Compound  Symmetry  Case  Functional  Result
hexagonal LiZnSb  -  external pressure of 3 GPa  HSE06@PBE  theoretical band-gap energy 1.0 eV
HfZr3O8  Pmm2  -1.6% biaxial strain in the (100) plane  PET-MAD-S 1.6+D3(BJ) (machine-learned potential)  min. optical phonon freq. at Γ (imag. as negative) 64.49 cm-1